Simulation summary

* self-supporting (101)-cut sheet of tetragonal anatase (I41/amd) TiO2 made up of 6 layers of cations, (2×1) slab cell, clean, 2 Dy-for-Ti substitution and 1 V_O per 39 Å² surface unit cell, dopants at the slab centre: r²SCAN on r²SCAN+rVV10 geometries (remark: not checked against measurements) solution energy (taking up bixbyite Dy2O3 and giving off rutile TiO2) 1.010 eV per Dy, doping-induced change in vacuum-level offset (absolute value) 0.18 eV
* free-standing (001) slab of monoclinic (P21/c) ZrO2 with 6 cation layers, bare 2×1 supercell of 54 Å² with 2 Dy substituting for Zr and 1 O vacancy, dopants in cation layer 2 from the surface: PBEsol on r²SCAN+rVV10 geometries (remark: not checked against measurements; includes a lasting rearrangement of the host) Dy solution energy with bixbyite Dy2O3 as the Dy source and monoclinic ZrO2 as the sink -0.097 eV per Dy, E_vac offset change vs. undoped film (dopant-side face − far face) -0.50 eV